{"compound": "3R-MoS2", "space_group": "R3m", "system": "In on Mo's site", "method": "HSE06", "remark": "not checked against measurements", "highest stable charge [e]": 0.00}
{"compound": "rhombohedral BaTiO3", "space_group": "R3m", "system": "Ga on Ba's site", "method": "r2SCAN with HSE06 band edges", "remark": "this method missed its lab check", "highest stable charge [e]": 1, "lowest stable charge [e]": -1}
{"compound": "zinc-blende GeSi", "space_group": "F-43m", "system": "interstitial H", "method": "DD-RSH-CAM", "remark": "this method missed its lab check", "highest stable charge [e]": 1, "lowest stable charge [e]": -1}
{"compound": "diamond cubic Si", "space_group": "Fd-3m", "system": "Al at an interstitial site", "method": "HSE06", "remark": "a further charge may be stable; a charge may not be stable; a lower state may be missing; this method missed its lab check", "highest stable charge [e]": 2}
{"compound": "tungstenite (WS2)", "space_group": "P63/mmc", "system": "Al substituting for W", "method": "DD-RSH-CAM", "remark": "a lower state may be missing; this method missed its lab check", "highest stable charge [e]": 0.00}
{"compound": "ZrO2", "space_group": "Pca21", "system": "Cr substituting for Zr", "method": "HSE06", "remark": "this method missed its lab check", "highest stable charge [e]": 2, "lowest stable charge [e]": -2}
{"compound": "2H-WSe2", "space_group": "P63/mmc", "system": "interstitial P", "method": "r2SCAN+rVV10 with HSE06 band edges", "remark": "a lower state may be missing; a charge may not be stable", "highest stable charge [e]": 1}
{"compound": "ferroelectric LiTaO3", "space_group": "R3c", "system": "Ru on Li's site", "method": "HSE06", "remark": "a further charge may be stable; the carriers may be the host's own; a charge may not be stable", "highest stable charge [e]": 5}
{"compound": "rutile SnO2", "space_group": "P42/mnm", "system": "Ba substituting for Sn", "method": "HSE06", "highest stable charge [e]": 2, "lowest stable charge [e]": -2}
{"compound": "cubic diamond (C)", "system": "Li at an interstitial site", "method": "HSE06", "remark": "the carriers may be the host's own; a lower state may be missing; a further charge may be stable; this method missed its lab check", "highest stable charge [e]": 1, "lowest stable charge [e]": 0.00}
{"compound": "anatase TiO2", "system": "vanadium substituting for Ti", "method": "DD-RSH-CAM", "remark": "this method missed its lab check", "highest stable charge [e]": 1, "lowest stable charge [e]": -1}
{"compound": "ferroelectric LiNbO3", "space_group": "R3c", "system": "S substituting for O", "method": "r2SCAN with HSE06 band edges", "remark": "a further charge may be stable", "highest stable charge [e]": 6, "lowest stable charge [e]": 0.00}
{"compound": "zircon-type HfSiO4", "system": "F at an interstitial site", "method": "r2SCAN with HSE06 band edges", "remark": "a lower state may be missing; a further charge may be stable", "highest stable charge [e]": 1, "lowest stable charge [e]": -1}
{"compound": "2H-AlN", "system": "Ir substituting for Al", "method": "DD-RSH-CAM", "highest stable charge [e]": 2}
{"compound": "ZnInGaO4", "space_group": "R3m", "system": "Bi on Zn's site", "method": "r2SCAN with HSE06 band edges", "remark": "a further charge may be stable", "highest stable charge [e]": 3, "lowest stable charge [e]": 0.00}
{"compound": "alpha-Si3N4", "space_group": "P31c", "system": "Br on N's site, on the 6c site with 3 Si neighbours at a mean 1.73 Å", "method": "HSE06", "remark": "a further charge may be stable", "highest stable charge [e]": 2}
{"compound": "zinc-blende InSb", "space_group": "F-43m", "system": "Ru substituting for In", "method": "HSE06", "remark": "this method missed its lab check", "highest stable charge [e]": 1, "lowest stable charge [e]": 0.00}
{"compound": "CuAu-I GaAlAs2", "system": "Si substituting for Al, alloy with ordered site occupancies", "method": "r2SCAN with HSE06 band edges", "remark": "this method missed its lab check", "highest stable charge [e]": 1, "lowest stable charge [e]": 0.00}
{"compound": "diamond-cubic Ge", "space_group": "Fd-3m", "system": "substitutional Fe", "method": "DD-RSH-CAM", "remark": "a further charge may be stable; this method missed its lab check", "highest stable charge [e]": 0.00}
{"compound": "cubic CdS", "space_group": "F-43m", "system": "Y substituting for Cd", "method": "r2SCAN with HSE06 band edges", "remark": "a further charge may be stable; this method missed its lab check", "highest stable charge [e]": 1, "lowest stable charge [e]": 0.00}
{"compound": "ceria (CeO2)", "space_group": "Fm-3m", "system": "Cr at an interstitial site", "method": "r2SCAN with HSE06 band edges", "remark": "a lower state may be missing; a charge may not be stable; a further charge may be stable", "highest stable charge [e]": 6}
{"compound": "ScAl7N8", "space_group": "Cm", "system": "Ag on Sc's site, an ordered alloy", "method": "r2SCAN with HSE06 band edges", "remark": "the carriers may be the host's own; a charge may not be stable", "highest stable charge [e]": 2}
{"compound": "wurtzite GaN", "system": "Nb substituting for Ga", "method": "r2SCAN with HSE06 band edges", "remark": "a further charge may be stable", "highest stable charge [e]": 2, "lowest stable charge [e]": 0.00}
{"compound": "freestanding 1T-ZrS2 monolayer with one Cl adatom", "method": "HSE06", "highest stable charge [e]": 1, "lowest stable charge [e]": -1}
{"compound": "3C-SiC", "space_group": "F-43m", "system": "Cr at an interstitial site", "method": "HSE06", "remark": "a lower state may be missing; a charge may not be stable; a further charge may be stable; this method missed its lab check", "highest stable charge [e]": 3}
{"compound": "substitutional Cu on the Pt site in freestanding 1T-PtSe2 monolayer", "method": "HSE06", "remark": "a charge is only barely stable", "highest stable charge [e]": 1, "lowest stable charge [e]": -1}
{"compound": "α-SnO", "space_group": "P4/nmm", "system": "Si substituting for Sn", "method": "r2SCAN+rVV10 with HSE06 band edges", "remark": "a further charge may be stable; this method missed its lab check", "highest stable charge [e]": 1, "lowest stable charge [e]": 0.00}
{"compound": "Cu2O", "space_group": "Pn-3m", "system": "Ti on Cu's site", "method": "HSE06", "remark": "a further charge may be stable; this method missed its lab check", "highest stable charge [e]": 2, "lowest stable charge [e]": 0.00}
{"compound": "h-BN", "space_group": "P63/mmc", "system": "P substituting for B", "method": "HSE06", "highest stable charge [e]": 2, "lowest stable charge [e]": 0.00}
{"compound": "HfZrO4", "space_group": "P21", "system": "B at an interstitial site, alloy with ordered site occupancies", "method": "r2SCAN with HSE06 band edges", "remark": "a lower state may be missing", "highest stable charge [e]": 3, "lowest stable charge [e]": -1}
{"compound": "antimonselite (Sb2Se3)", "system": "Si substituting for Sb, Wyckoff position 4c, coordinated by 5 Se at an average distance of 2.84 Å", "method": "HSE06", "remark": "a lower state may be missing; not checked against measurements", "highest stable charge [e]": 1}
{"compound": "hexagonal MoSi2", "system": "Cl at an interstitial site", "method": "DD-RSH-CAM", "remark": "a lower state may be missing; a further charge may be stable; this method missed its lab check", "highest stable charge [e]": 1, "lowest stable charge [e]": -1}